gaseous SEt2 by PBE0-D3(BJ) → S-L bond length (L bound through C) 1.807 angstrom, q_IAO of the central S 0.07 e, QTAIM charge on the central S -0.02 e